Computed values

| Compound | Symmetry | Theory | Remark | B/G | Compressional wave velocity [km s⁻¹] | Speed of sound (transverse waves) [km s⁻¹] | Mean sound speed [km s⁻¹] | Θ_D [K] | κ_ph,min [W/(m K)] |
|---|---|---|---|---|---|---|---|---|---|
| PdPt2Ga6 | P-3m1 | r²SCAN | metallic, and in good metals electrons carry most of the heat | 5.87 | 3.99 | 1.49 | 1.69 | 194 | 0.58 |